Computed values

HfCdGa2 (P4/mmm), cell parameters taken from HfZnGa2 by r2SCAN → bulk modulus K 168 GPa
FeNi7B4 (Cmm2) by HSE06 (remark: doubtful) → bulk modulus K 236 GPa
Fe5Ni7 (C2/m) by MEAM (force field) → bulk modulus K 175 GPa
RuAsTe (P21) by PET-OMat-S (machine-learned potential) → bulk modulus K 120 GPa
Nb5Mn4Rh (P4/mmm) by PET-OMat-S (machine-learned potential) → bulk modulus K 205 GPa
LaCuP (P63/mmc) by PBEsol → bulk modulus K 107 GPa
C28H14I2N4 (P-1) by PET-MAD-S 1.6+D3(BJ) (machine-learned potential) (remark: doubtful: it relaxed to a cell whose proportions differ from the given one's by over 8%) → bulk modulus K 11 GPa
GaBiS2 (R-3m) by LDA → bulk modulus K 48 GPa